{"formula": "single Mo dopant replacing a host atom 4.1 Å under the Cu(111) surface", "xc": "BEEF-vdW on rescaled rev-vdW-DF2 geometries", "remark": "the same calculation in rev-vdW-DF2 missed its lab check on pure metals", "substitution energy of Mo for Cu relative to bulk Mo and bulk Cu [eV]": 1.85}
{"formula": "quartz (silicon(IV) oxide)", "sg": "P3_221, No. 154", "case": "C_Si–Hf_Si pair, charge 0, C1 symmetry, local vibrational mode: the 4th highest of 5, in a phonon gap", "xc": "r2SCAN", "remark": "the structure may be metastable in r2SCAN", "proportion of the vibrational mode's kinetic energy localised on the carbon of the defect": 0.26, "normalized kinetic energy distribution (KED) weight in the mode for a neighboring O atom 1.39 Å away from the defect's C": 0.21, "largest single-atom fractional contribution to the kinetic energy of the mode among 3 nearby silicon atoms": 0.15, "normalized kinetic energy distribution (KED) weight in the mode for a neighboring O atom 1.40 Å away from the defect's C": 0.12, "normalized kinetic energy distribution (KED) weight in the mode for a neighboring O atom 1.42 Å away from the defect's C": 0.09, "fraction of the mode's kinetic energy on a nearby Si atom (2nd largest contribution among 3 such atoms)": 0.05}
{"formula": "monoclinic (P21/c) Hf0.5Zr0.5O2 with Mg on 3.12% of the cation sites and compensating vacancies on 1.56% of the O sites", "case": "clamped to the polar phase's (001) plane at -2% biaxial strain, in its own lowest orientation, one quasi-random Zr16Hf15MgO63 cell", "xc": "HSE06 on r2SCAN+rVV10 geometries", "remark": "not checked against measurements", "HOMO energy relative to the polar Pca2_1 film, anion-aligned [eV]": -0.08, "CBM relative to the polar Pca21 film's CBM, anion-aligned [eV]": 0.05}
{"formula": "reaction MoHO2I* + H* → MoO2I* + H2* on the Mo(110) surface", "xc": "RPBE//rev-vdW-DF2", "remark": "this method puts whole depositions too far uphill; a bond is so stretched that an adsorbate may be little more than its pieces", "surface reaction energy ΔE, each adsorbate in its own cell [eV]": 0.70}
{"formula": "chlorine impurity at the CSL Σ9 (221)[1-10] symmetric tilt boundary in fcc rhodium", "case": "one solute atom per 0.87 nm²", "xc": "r2SCAN", "remark": "only its sign was checked against measurements; the host has moments that may be an artifact", "change in Griffith work of interfacial separation per solute atom (Rice-Wang, negative if embrittling), solute at the energetically preferred site on either fracture surface [eV]": -3.90, "segregation-induced change in ideal work of fracture per unit area, solute at its most stable site on either fracture surface [J/m²]": -0.72}
{"formula": "amorphous mixed oxide of indium, gallium and zinc in the atomic proportions 3:1:1", "case": "O atom (bonded to 2 In, 1 Ga and 1 Zn; 3.92 Å from the defect) at an O vacancy holding one H (charge -1; as H on metal; the missing O was bonded to 3 In; nearest metals In at 1.8 Å, In at 1.9 Å, In at 2.1 Å, Ga at 3.5 Å and In at 3.7 Å)", "xc": "HSE06 on r2SCAN geometries", "remark": "such values missed their lab check; a learned potential made the glass; it may ionize in a larger cell; metals trap two of the electrons, and in HSE06 such forms are almost never as stable as charge +1; the sign means little, as η is near 1", "nuclear quadrupole coupling constant C_Q of ¹⁷O [MHz]": -1.90}
{"formula": "aqueous cleavage of the Ti-N bond of Ti(OOH)(OH)2-NHTi(OH)3 (a cluster model of titanium nitride in peroxide) by water", "case": "3 further explicit waters, in pure water, hydrolysis", "xc": "r2SCAN-D4/SMD//B3LYP-D4", "remark": "this method missed its lab check; includes the metal's uptake of water; the metal may hold too few waters; forms with a further bridge, which can be much lower, were left out", "reactant-complex free energy at 25 °C, referenced to the free reactants [kJ/mol]": -16.0, "ΔG(separated reactants → TS, 25 °C) for concerted Ti–O formation, Ti–N cleavage and H transfer [kJ/mol]": 3.0, "Gibbs free energy change from the separated reactants to the product complex at 25 °C [kJ/mol]": -87.2}
{"formula": "second transition state in the aqueous cleavage of the Si-N bond of SiF-NH at a corner of the cage Si4(NH)6, whose other corners bear H (a cluster model of silicon nitride) by HF2⁻", "case": "3 further explicit waters, etchant at 1 mol/L, associative path; at this point: Si-N breaks", "xc": "B3LYP-D4/C-PCM", "Si–N distance to the leaving group [Å]": 2.515, "imaginary frequency magnitude [cm^-1]": 159}
{"formula": "reactant complex of the gas-phase reaction HfCp2Cl2 + Si(OH)(CH3)(OSiH3)2 → Hf(OSi(CH3)(OSiH3)2)CpCl2 + CpH", "case": "singlet; second reactant: a molecular model of a silanol beside a methyl; surface modeled: a low-k organosilicate", "xc": "ωB97X-D3(BJ)", "S_rel (298 K, 1 bar, separated reactants as zero) [J/(mol K)]": -200.8, "overall charge on the first reactant's atoms by Hirshfeld (stockholder) partitioning [e]": 0.06}
{"formula": "hafnon (hafnium(IV) silicate)", "case": "point defect Si_Hf, charge -1, spin 1/2, about C1 symmetry, nucleus: O with 2 Si at 1.66 to 1.74 Å and 1 Hf at 2.29 Å, 1.74 Å from the atom with the most spin", "xc": "PBEsol on HSE06 geometries", "¹⁷O A_iso [MHz]": -66.1, "¹⁷O dipolar hyperfine coupling T (A∥ = a_iso + 2T) [MHz]": -7.51, "¹⁷O NQCC [MHz]": -4.67, "local spin population from Voronoi analysis [electrons]": 0.049}
{"formula": "reduced-density amorphous InGaZnO4 (ρ = 5.24 g cm⁻³)", "case": "O vacancy holding two H (charge +1; as two H on metals; the missing O was bonded to 2 In and 2 Zn; nearest metals In at 2.0 Å, In at 2.2 Å, Zn at 2.2 Å, Zn at 2.3 Å and Ga at 3.4 Å)", "xc": "HSE06", "remark": "not checked against measurements; a learned potential made the glass", "excess energy over the mean of the next higher and next lower charge states (positive means never the ground state) [eV]": 2.35}
{"formula": "the gas-phase reaction Hf(OEt)4 + H2O → Hf(OH)(OEt)3 + EtOH", "xc": "r2SCAN-D4//PBE0-D3(BJ)", "remark": "not checked against measurements; the saddle lies below the separated products; the reactants first form a complex; the barrier from the reactants' complex may be much higher", "single-step enthalpy barrier at 298 K from separated reactants [kJ/mol]": -21.6}
{"formula": "the gas-phase reaction SiH2Me2 + NH3 → SiH2Me(NH2) + CH4", "xc": "ωB97M-V//PBE0-D3(BJ)", "remark": "not checked against measurements; the barrier from the reactants' complex may be much higher", "single-step enthalpy barrier at 298 K from separated reactants [kJ/mol]": 205.9, "one-step Gibbs free energy barrier at 298 K and 1 bar relative to the separated reactants [kJ/mol]": 246, "one-step Gibbs free energy barrier at 500 K and 1 bar relative to the separated reactants [kJ/mol]": 274, "one-step Gibbs free energy barrier at 700 K and 1 bar relative to the separated reactants [kJ/mol]": 302}
{"formula": "amorphous Si3N4 with 4.3 NH2 and 4.3 NH per 100 Å² of surface", "case": "reaction [C5HF6O2]* + Ru(tmm)(CO)3 → [C5HF6O2]Ru(tmm)(CO)2* + CO (Ru(tmm)(CO)3 = tricarbonyl(trimethylenemethane)ruthenium) at a full inhibitor layer of hexafluoroacetylacetone (enol) (bound by Hhfac + NH2* → C5HO2F6* + NH3; 1.7 per nm²), 1.16 nm² cell", "xc": "r2SCAN+rVV10", "remark": "one patch of a glass that a learned potential made; the slab has a lower form", "Bader charge of the reacting O atom at the transition state [e]": -1.16, "Bader charge of the reacting Ru atom at the transition state [e]": 0.86, "Bader charge of the reacting C atom at the transition state [e]": 1.18}
{"formula": "aqueous cleavage of the Hf-O bond of Hf(OH)3-OY(OH)2(H2O) (a cluster model of doped or mixed HfO2) by water", "case": "3 further explicit waters, in pure water, hydrolysis", "xc": "LC-ωPBE-D3(BJ)/SMD//B3LYP-D4", "remark": "this method missed its lab check; includes the metal's uptake of water; the metal may hold too few waters; forms with a further bridge, which can be much lower, were left out", "reactant-complex free energy at 25 °C, referenced to the free reactants [kJ/mol]": -109.2, "ΔG‡ (Hf–O cleavage, 25 °C, vs. separated reactants) [kJ/mol]": -48.3, "Gibbs free energy change from the separated reactants to the product complex at 25 °C [kJ/mol]": -53.4}
{"formula": "α-moly disilicide", "sg": "I4/mmm, No. 139", "case": "r2SCAN structure", "xc": "HSE06", "mean Fermi velocity vF [×10⁵ m/s]": 6.83}
{"formula": "wurtzite aluminium nitride", "case": "point defect Ru_Al, net spin 1 μB at charge +2 and 0 μB at charge +1", "xc": "HSE06", "remark": "from an extrapolated curve; such barriers missed their lab check, and real ones can be far lower", "classical hole-capture energy barrier from the crossing of the configuration-coordinate curves, initial charge +1 [eV]": 0.03}
{"formula": "ionizing collision of an electron with a free MoHCl molecule producing MoH + Cl⁺ + 2e", "xc": "r2SCAN-D4//ωB97X-D3(BJ)", "remark": "not checked against measurements", "thermochemical reaction threshold ΔE(0 K) [eV]": 16.93}
{"formula": "gaseous ZnMe(StBu)⁺", "case": "doublet, cation of: (tert-butanethiolato)(methyl)zinc", "xc": "ωB97X-D3(BJ)", "zero-point energy EZP [eV]": 4.332}
{"formula": "clean Ru(0001)", "case": "Cl atom (bonded to W) of intact adsorbed WCl5, coverage 0.99 per nm²", "xc": "r2SCAN ΔSCF on r2SCAN+rVV10 geometries", "remark": "not checked against measurements; at best metastable, as a reacted form is lower", "ΔBE_initial(Cl 2p3/2) vs. Cl bonded to H in HCl(g), with Φ of the adsorbate-free surface added [eV]": -0.93}
{"formula": "P on Te's site in free-standing monolayer GaTe", "xc": "HSE06", "remark": "not checked against measurements", "formation energy when neutral (from black P and solid Te) [eV]": 1.30}
{"formula": "the reaction Ni(CH2CHCH2)(Cp)* → Ni(CH2CHCH2)* + (Cp)* on Ni/Si-terminated NiSi(111)", "xc": "r2SCAN+rVV10//rev-vdW-DF2", "remark": "the same calculation in rev-vdW-DF2 missed its lab check; DFT didn't follow the whole path", "barrier height from the adsorbed reactant to the transition state [eV]": 0.40, "TS energy vs. gas-phase reactant [eV]": -1.75}
{"formula": "gaseous trifluoromethane (CHF3)", "case": "C atom (bonded to H and 3 F), isolated molecule", "xc": "PBEsol ΔSCF on r2SCAN+rVV10 geometries", "vacuum-referenced C 1s core-level binding energy calibrated against one experimental peak [eV]": 298.85, "ΔEB(C 1s) relative to C bound to 4 H in CH4(g) [eV]": 8.01}
{"formula": "surface reaction TaI(ads) → Ta(ads) + I(ads) on Si-terminated TaSi2(10-12)", "xc": "RPBE//rev-vdW-DF2", "remark": "the surface itself rearranges", "barrier height from the adsorbed reactant to the transition state [eV]": 1.83}